Computed values

- OsSSb (space group P21/c): r2SCAN shifted to the HSE06 gap zero-frequency electronic refractive index 3.77, clamped-ion dielectric permittivity ε(∞) 14.2, 589 nm refractive index 4.66, long-wavelength birefringence 0.138, birefringence at a wavelength of 589 nm 0.710, threshold energy for direct absorption of 1 per micrometer 2.11 eV
- Ca2MnCu3As4 (space group P-4m2): r²SCAN minimum Cu–As interatomic distance 2.38 angstrom, minimum Mn–As interatomic distance 2.54 angstrom, minimum Ca–Cu interatomic distance 3.20 angstrom
- Fe2O11V3Zn (space group P-1): r2SCAN+U conduction-band effective mass 34.00 m_e
- CuInLaPd (space group R3m): r²SCAN interband imaginary permittivity ε″ at 0.5 eV 60, interband imaginary permittivity ε″ at 0.75 eV 38, interband imaginary permittivity ε″ at 1 eV 22, interband imaginary permittivity ε″ at 1.25 eV 18, interband imaginary permittivity ε″ at 1.5 eV 15, interband imaginary permittivity ε″ at 2 eV 8.9
- Ca2LaRuO6 (space group P-1): r2SCAN shifted to the HSE06 gap calculated absorption onset energy minus bandgap 0.32 eV, threshold energy for direct absorption of 10 per micrometer 3.14 eV, coefficient of direct absorption for 589 nm light 0.00 per μm, η_max of an ideal 0.5 μm thick solar cell (direct transitions only) 5.6 %
- In2PdPt3Te6 (space group P-3m1): r2SCAN+rVV10 calculated electronic band gap Eg with SOC included 0.00 eV
- AgF9Ni2Rb3 (space group C2/m): r2SCAN+U electron DOS effective mass 1.7 m_e, effective density of states for electrons at T = 300 K 5.6e+19 per cm³, gap to the next-higher conduction band in the same spin channel 3.71 eV, mh 2.2 m_e, hole DOS effective mass 4.9 m_e, valence band effective density of states Nv at 300 K 2.7e+20 per cm³
- Ga2La5Sn2 (space group Cmce): r²SCAN average Bader volume of La 26.7 Å3, average Bader volume of Ga 34.1 Å3, average Bader volume of Sn 43.4 Å3
- HfRhPdGa (space group I-4m2): r²SCAN bulk modulus B0 188 GPa
- GaPdSc2 (space group P4/mmm): r²SCAN formation energy per atom -0.79 eV atom⁻¹
- AsAuSe (space group P21/c): r2SCAN+rVV10 calculated smallest direct gap 0.94 eV, calculated electronic band gap Eg with SOC included 0.70 eV
- GaNb4Se4Te4 (space group F-43m): r2SCAN+rVV10 n(Ga 4s) per atom summed over filled states 1.1, normalized first moment of the occupied Ga 4s projected density of states about the VBM -7.43 eV, n(Ga 4p) per atom summed over filled states 1.9, n(Nb 4d) per atom summed over filled states 4.1, normalized first moment of the occupied Nb 4d projected density of states about the VBM -2.37 eV, n(Te 5s) per atom summed over filled states 1.7
- In3Sn3Y10 (space group P-62m): r²SCAN average QTAIM charge of Y 1.37 e, average QTAIM charge of In -2.31 e, average QTAIM charge of Sn -2.26 e
- Br3Cs8I3O (space group R-3m): r2SCAN+rVV10 calculated smallest direct gap 2.20 eV, calculated electronic band gap Eg with SOC included 2.18 eV
- In3Pt12Rh (space group P4/mmm): r²SCAN volume per atom 15.9 A^3/atom
- LaRuZn11 (space group C2/m): r²SCAN optical reflectivity R at 450 nm 60 %, optical reflectivity R at 550 nm 58 %, optical reflectivity R at 633 nm 58 %, optical reflectivity R at 650 nm 58 %